Simulation summary

monoclinic HfO2 in P21/c, S on O's site next to W on Hf's site, charge +1, spin 1/2, on the O site with 4 Hf at a mean 2.20 Å, about C1 symmetry, nucleus: Hf with 7 O at 2.03 to 2.24 Å, 3.23 Å from the atom with the most spin by r2SCAN on HSE06 geometries → net spin on the atom (in its Voronoi cell) 0.001 electrons
hexagonal lanthanum(III) oxide, Vac_O–Hf_La complex, charge -2, spin 3/2, on the O site with 4 La at a mean 2.39 Å, about C3v symmetry, nucleus: La with 6 O at 2.39 to 2.97 Å, with the most spin, mean of 3 alike by r2SCAN on HSE06 geometries (remark: the ground state is unsure) → net spin on the atom (in its Voronoi cell) 0.471 electrons